unsupported 8-cation-layer (011) slab cleaved from ferroelectric o-Hf0.5Zr0.5O2 (Pca21), polar axis c, Hf and Zr in alternate planes, 1×2 cell, with 3 × (OH⁻ added on the positive face and H⁺ added on the negative face) per 75 Å² cell by r2SCAN+rVV10 (remark: not checked against measurements; it may have no barrier to the lower form; only metastable) -> average M–(μ_2-OH) bond length at the P− surface 2.19 Å, average Bader charge qB of OH bridging 2 cations on the negatively polarised face -0.70 e
unsupported 6-cation-layer (001) slab cleaved from ferroelectric o-HfO2 (Pca21), polar axis c, 1×2 cell, with 2 × (OH⁻ added on the positive face and H⁺ added on the negative face) per 52 Å² cell by r2SCAN+rVV10 (remark: not checked against measurements) -> average M–(μ_2-OH) bond length at the P− surface 2.24 Å, average Bader charge qB of OH bridging 2 cations on the negatively polarised face -0.71 e